Compound, Space group, Case, Functional, Remark, Result, experiment
Zr2Se3 (1 3 1), No. 12, -, DFT (r2SCAN), -, work function Φ 3.88 eV, -
Mn3Ni12Sb (2 1 1), No. 229, -, DFT (r2SCAN), -, E_surf 2.18 J m-2, -
MgZn2O3 (1 0 0), No. 36, -, DFT (r2SCAN), -, valence band maximum below the vacuum level 6.47 eV, -
ZrSi2, Cmcm, -, DFT (r2SCAN), -, formation energy from the elements -0.66 eV per atom, formation enthalpy = -159.5 kJ/mol (orthorhombic)
KSrCeBiO6, No. 2, -, DFT (r2SCAN), -, magnetic moment per atom 0.00 μB per atom, -
Li3MgAl2, No. 141, -, r2SCAN+rVV10, -, magnetic moment per atom 0.00 μB per atom, -
Mg2Ge3O8, No. 12, -, DFT (r2SCAN), -, "energy of the next band above the CBM at the same k-point, relative to the CBM 3.18 eV; minimum energy spacing between the highest and second-highest valence bands near the band edge 0.03 eV; lowest hole effective mass in any crystal direction 2.83 m_e; largest principal effective mass of holes 10.72 m_e; splitting between the spin-up and spin-down valence band maxima 0.00 eV; separation ΔE between the top valence band and the next lower band at the hole band edge 0.18 eV", -
UCoNi, No. 74, -, DFT (r2SCAN), -, formation energy from the elements -0.14 eV per atom, -
Cu8Mg16In7TaSe32, No. 1, -, r2SCAN+rVV10, the magnetic order is undecided, largest site-resolved magnetic moment 0.96 μB; net magnetization 0.01 T; energy of the lowest non-ferromagnetic order relative to the ferromagnetic state 0.0 meV per magnetic atom, -
Ti3V2Ge3 (10-11), No. 193, -, DFT (r2SCAN), -, work function Φ 3.83 eV, -
Gd3InO6, No. 148, -, DFT (r2SCAN), -, largest site-resolved magnetic moment 6.85 μB; net magnetization 0.00 T; energy of the lowest non-ferromagnetic order relative to the ferromagnetic state -4 meV per magnetic atom, -
CaHfPt, No. 129, -, DFT (r2SCAN), -, shear modulus 28 GPa; E-modulus 75 GPa, -
NiUO4, Imma, -, r2SCAN+U, -, elongation of the Wulff shape 1.09; Wulff shape flatness 1.344; Wulff area fraction of the main facet family 39 %; average surface energy of the equilibrium crystal shape 0.87 J m-2; formation energy E_f of 5 nm NPs -2.569 eV per atom; sphericity of the Wulff shape 0.91, -
K5Bi4, No. 12, -, r2SCAN+rVV10, -, shear modulus 9 GPa; E-modulus 22 GPa, -
Hf3SnO8, No. 2, -, r2SCAN+rVV10, -, average surface energy of the equilibrium crystal shape 1.62 J m-2; Wulff area fraction of the main facet family 18 %; Wulff shape flatness 1.126; elongation of the Wulff shape 1.03; sphericity of the Wulff shape 0.91; formation energy E_f of 5 nm NPs -3.194 eV per atom, -
alpha-AgGaO2, R-3m, (01-12) surface, r2SCAN+U, -, E_surf 0.82 J m-2, -